Computed values

When Cu3SeS2 [Cmc21] (start: r²SCAN) is calculated with G₀W₀@r2SCAN, the hot-hole lifetime at 2 eV (G0W0) is 2.2 fs, the inelastic mean free path (IMFP) of 2 eV holes from G₀W₀ is 0.4 nm and the inelastic mean free path of electrons at 5 eV from one-shot GW is 3.6 nm. When Ag3Zn5Al3 [P3m1] (start: r²SCAN) is calculated with G₀W₀@r2SCAN, the hot-hole lifetime at 2 eV (G0W0) is 13.9 fs, the inelastic mean free path (IMFP) of 2 eV holes from G₀W₀ is 13.3 nm and the inelastic mean free path of electrons at 5 eV from one-shot GW is 4.3 nm.